We ran r2SCAN meta-GGA on CoPt<sub>6</sub>Ti in P4/mmm, #123 and found that its electrons per atom (filled shells, Ti 3d) is 2.8, its band centre from the Fermi level (filled shells, Ti 3d) is -3.00 eV, its electrons per atom (filled shells, Co 3d) is 7.5, its band centre from the Fermi level (filled shells, Co 3d) is -2.83 eV, its electrons per atom (filled shells, Pt 5d) is 8.9 and its band centre from the Fermi level (filled shells, Pt 5d) is -3.70 eV.

When C<sub>2</sub>H<sub>8</sub>Fe<sub>2</sub>N<sub>8</sub>O<sub>7</sub>S<sub>4</sub> in P-1, #2 is calculated with r²SCAN+rVV10, the energy above hull is 337 meV/atom, the cohesive energy is 4.12 eV/atom and the density is 2.15 g/cm³.

We ran r2SCAN meta-GGA on F<sub>2</sub>K<sub>9</sub>O<sub>32</sub>Si<sub>12</sub>Sm<sub>3</sub> in P-1, #2 and found that its elastic constant (C45) is 1.5 GPa, its elastic constant (C46) is -2.8 GPa and its elastic constant (C56) is 1.7 GPa.

When Al<sub>2</sub>SSi in I-42d, #122 is calculated with r2SCAN meta-GGA, the bulk modulus is 72 GPa.

We ran r²SCAN+U on F<sub>6</sub>NiTl in P-1, #2 and found that its effective density of valence states at 300 K is 4.5e+19 per cm³, its distance to the next valence band of its spin is 0.95 eV and its distance to the valence top of the other spin is 0.76 eV.

When Bi<sub>4</sub>Sc<sub>2</sub>Sr<sub>3</sub> in C2/m, #12 is calculated with r²SCAN+rVV10 shifted to the HSE06 gap, the refractive index at 589 nm (at 53° from c) is 3.49, the refractive index at 589 nm (along b) is 3.56 and the refractive index at 589 nm (at 19° from a) is 4.06.

When MoO<sub>8</sub>PaSc<sub>2</sub> in Cmmm, #65 is calculated with HSE06 hybrid DFT, the calculated band gap is 2.08 eV.

We ran r2SCAN meta-GGA on La<sub>2</sub>S<sub>5</sub>Sb in Pbam, #55 (remark: metallic, and in good metals electrons carry most of the heat) and found that its bulk over shear modulus is 1.90, its longitudinal sound speed is 5.10 km/s, its transverse sound speed is 2.84 km/s, its mean sound speed is 3.16 km/s, its Debye temperature is 331 K and its minimum lattice thermal conductivity is 0.74 W/(m K).